DFT results

* (110)-oriented Rh1 W1 surface [P4/mmm], 7.7 Å slab: r²SCAN+rVV10 N(E) within ~0.2 eV of EF 0.995 states/eV per atom
* (100)-oriented o-LuFeO₃ surface, 11.0 Å slab: PBEsol N(E) within ~0.2 eV of EF 0.490 states/eV per atom, spin polarisation near the Fermi level -76.79 %, largest single-site spin moment (m_max) 2.874 μ_B
* ScZr2Fe [Pnma], (100) surface, 9.4 Å film: r2SCAN N(E) within ~0.2 eV of EF 1.143 states/eV per atom
* (110)-oriented Rh4 Sc5 Zr1 surface [P4/mmm], 9.0 Å slab: HSE06 (remark: doubtful) N(E) within ~0.2 eV of EF 0.562 states/eV per atom
* (100)-oriented Fe1 Ga1 Nb1 Ni1 surface [I4̄m2], 7.7 Å slab: HSE06 N(E) within ~0.2 eV of EF 0.613 states/eV per atom
* Fe1 Mn3 Ni2 [P4/mmm]: HSE06 N(E) within ~0.2 eV of EF 0.186 states/eV per atom, spin polarisation near the Fermi level 100 %, largest single-site spin moment (m_max) 3.937 μ_B
* (112̄0)-oriented Ga1 Hf4 In1 N2 surface [P6̄m2], 4.8 Å slab: r2SCAN N(E) within ~0.2 eV of EF 0.581 states/eV per atom
* Ag2In [Pnma], (100) surface, 11.9 Å film: optPBE-vdW (remark: doubtful) N(E) within ~0.2 eV of EF 0.363 states/eV per atom
* Ta2Nb7 [C2/m], (010) surface, 4.6 Å film: HSE06 (remark: doubtful) N(E) within ~0.2 eV of EF 1.013 states/eV per atom
* (010)-oriented Co2 Ge3 surface [C2/c], 4.9 Å slab: HSE06 N(E) within ~0.2 eV of EF 0.335 states/eV per atom
* Ti1 V5 [Cmmm]: PBEsol N(E) within ~0.2 eV of EF 1.717 states/eV per atom, polycrystalline shear modulus in the Voigt-Reuss-Hill approximation 33.39 GPa, E_Hill 94.23 GPa, ν_VRH 0.411, polycrystalline longitudinal elastic wave velocity vl 5.968 km/s, aggregate shear-wave velocity VS 2.321 km/s
* Ti₃Al (trititanium aluminide) [I4/mmm], (100) surface, 5.9 Å slab: r2SCAN N(E) within ~0.2 eV of EF 1.236 states/eV per atom